crystal & case & functional & remark & result \\
\hline
F-substituted 4H-SiC(0001):OH (initially one OH per top-layer Si, 3.1 OH nm⁻² replaced) & removal of one surface atom as SiF(g), 0.98 nm^2 surface supercell & r2SCAN+rVV10 & not checked against measurements; an upper bound; on the hexagonally stacked one of this polytype's two terraces; the starting surface has a lower form & energy cost of removal at the easiest site found, with any ligands abstracted from the surface 9.70 eV \\
bare W(110) surface & reaction Ru(EtCp)2 → Ru(EtCp)* + EtCp* (Ru(EtCp)2 = bis(ethylcyclopentadienyl)ruthenium) at a full inhibitor layer of pyridine (bound by pyridine → C5H4N* + ½ H2; 4.7 per nm²), less one molecule per cell,, A = 1.48 nm², P = 10 Pa & transition-state theory on r2SCAN+rVV10 & not checked against measurements; a product has no bond to the surface, and might desorb; a spectator ligand has slipped on or left its metal; from a constrained structure, not a true saddle; the inhibitors move aside, over an unknown barrier; the true top may be higher; with estimated vibrations & log10 of the net rate per site in s⁻¹ at 150 °C, ignoring competing reactions -16.6; log10 of the net rate per site in s⁻¹ at 250 °C, ignoring competing reactions -13.5; log10 of the net rate per site in s⁻¹ at 350 °C, ignoring competing reactions -11.5 \\
atomic F adsorbed on Al-terminated θ-CuAl2(001) & - & rev-vdW-DF2 & this method missed its lab check on binding energies & free energy of adsorption with harmonic vibrational contributions at 200 °C and 10 Pa -4.65 eV; free energy of adsorption with harmonic vibrational contributions at 300 °C and 10 Pa -4.45 eV; free energy of adsorption with harmonic vibrational contributions at 400 °C and 10 Pa -4.24 eV \\
gaseous RuCp2 & name: bis(cyclopentadienyl)ruthenium & binary-encounter-Bethe (BEB) theory on Hartree-Fock orbitals with an ωB97M-V threshold & not checked against measurements; Hartree-Fock's electronic state may differ from DFT's & maximum total electron-impact ionization cross section 28.2 Å²; electron energy at which the ionization cross section peaks 72 eV \\
hydroxylated (-111)-oriented monoclinic HfO2 surface with 2.3 × 10¹⁴ terminal and 2.3 × 10¹⁴ bridging OH per cm² & band of the O-H stretch of hydrogen-bonded OH bonded to two Hf (one mode per cell) at the reacting site after the step O-H* + SiMe3Cl → O-SiMe3* + HCl, supercell cross-section 1.3 nm² & r2SCAN+rVV10 & not checked against measurements; the product may have lower forms & IR intensity per cell from the dynamic dipole normal to the surface 45 km/mol \\
Si(GeH3)(OH)2–GeH3 + H2O (aqueous Si–Ge cleavage assisted by H3PO4, SiGe cluster model) & associative pathway, 3 additional explicit waters, etchant concentration 1 mol/L & ωB97M-V/C-PCM//B3LYP-D4 & this method missed its lab check & product-complex free energy at 25 °C, referenced to the free reactants -78.8 kJ mol⁻¹ \\
H2_ad → 2 H_ad on Ir(111) with a preadsorbed Zn layer of 15.5 atoms nm⁻² & cell cross-section 1.03 nm^2 & optB88-vdW//rev-vdW-DF2 & the same calculation in rev-vdW-DF2 missed its lab check on clean surfaces' barriers; only an estimate, as no saddle converged; the clean surface's value is doubtful; it binds differently on the clean surface & transition-state energy relative to that on the clean surface, both referenced to the gas phase 1.48 eV \\
bridged organosilica glass (SiCOH) with 25% CH2 and 75% O bridges (simulated as Si32C16O48H32) & reaction Si-C + HF → Si-F + H-C of one molecule with one Si-C bond, at a typical Si–C linkage of 1.85 Å, target Si bonded to 2 O and 2 C, leaving C to 2 H and 2 Si, with Si–C–X angles of 105°, 109° and 118° & r2SCAN on r2SCAN+rVV10 geometries & barely checked against measurements; the glass is a bond-switching model; probably about 0.2 eV too low, to judge by coupled cluster on molecules & energy of the activated complex relative to the free gas and the bare glass 1.64 eV; activation energy relative to the molecule's lowest-energy state next to the bond 2.05 eV \\
the gas-phase reaction Al(N(CH3)2)2F → Al(N(CH3)2)2 + F & - & ωB97M(2)//PBE0-D3(BJ) & not checked against measurements & reaction enthalpy Δ_rH at T = 298 K 659.6 kJ mol⁻¹ \\
wurtzite gallium nitride & Co_Ga, charge 0, spin 2, about Cs symmetry, nucleus: Ga with 4 N at 1.94 to 1.95 Å, 3.18 Å from the atom with the most spin, mean of 2 alike, the higher in isotropic coupling's size of 2 such & HSE06 hybrid DFT & - & nuclear quadrupole coupling constant (NQCC) of gallium-69 -2.30 MHz; η_Q 0.88; ∫(ρ↑ − ρ↓) dV over the atom's Voronoi cell 0.009 electrons; s-orbital spin population in the atom's PAW sphere 0.002 electrons; atomic p spin population ρ_p (PAW sphere) 0.005 electrons; d-projected spin magnetization within the atom's PAW sphere 0.005 electrons \\
polar Pca2₁ phase of HfO2 with 3.12 cat.% Be and compensating vacancies on 1.56% of O sites & (111)-oriented film, ε = 0% (biaxial), one Hf31BeO63 special quasirandom structure, monodomain, x1 along the long cell axis, x3 along P referenced to fluorite & r2SCAN meta-GGA & not checked against measurements & effective d33 of a film clamped by its substrate, along the film normal -1.83 pm/V \\
CH3CH(CH2)CH3(ads) → CH3C(CH2)CH3(ads) + H(ads) on IrAl(110) with mixed Al/Ir termination & - & harmonic transition-state theory on r2SCAN+rVV10//rev-vdW-DF2 & the same calculation in rev-vdW-DF2 missed its lab check on barriers & log10 k_f(200 °C) in s⁻¹ 9.4; log10 k_f(300 °C) in s⁻¹ 10.1; log10 k_f(400 °C) in s⁻¹ 10.6; log₁₀(k_−1/s⁻¹), reverse step, per site with θ = 1 for each reacting adsorbate, T = 300 °C 2.8 \\
zinc-blende cadmium sulfide & Cr_Cd, μ_i = μ_i(pure element) for every species & HSE06 hybrid DFT & a hybrid suits this metal reservoir poorly; not checked against measurements & energy of defect formation with the Fermi level at the gap centre 0.18 eV; energetically most favorable charge state, Fermi level halfway between VBM and CBM 0.00 e; formation energy in the +2 charge state with the Fermi level at the valence band maximum -0.72 eV; formation energy in the +1 charge state with the Fermi level at the valence band maximum -0.67 eV; formation energy in the 0 charge state with the Fermi level at the valence band maximum 0.18 eV \\
solute Si(OSiH3)(NH2)2-NHSiH3 in liquid H2O & unreacted, with the bond to be attacked shown as a dash & ωB97M-V/SMD//B3LYP-D4 & - & Wiberg bond index of the Si–N bond to the leaving group 0.75; charge of the central Si in Knizia's intrinsic atomic orbital scheme 1.80 e; IAO atomic charge on the departing N atom -1.20 e; highest occupied molecular orbital (HOMO) energy -9.398 eV; LUMO eigenvalue (state may have diffuse character) 0.854 eV \\
Sb/1H-WS2 free-standing monolayer with a four-S vacancy cluster made of two adjacent empty columns (one Sb atom) & adsorption site, 77-atom periodic sheet & r2SCAN+rVV10 & - & HOMO energy referenced to vacuum at the atom-bearing face -5.75 eV; lowest unoccupied eigenvalue aligned to the electrostatic vacuum potential on the atom's side -5.36 eV \\
the gas-phase dissociative ionization e⁻ + WF3Cl2 → WF2Cl2⁺ + F + 2 e⁻ & - & PBE0-D3(BJ)//ωB97X-D3(BJ) & not checked against measurements & thermodynamic threshold energy at 0 K 12.90 eV \\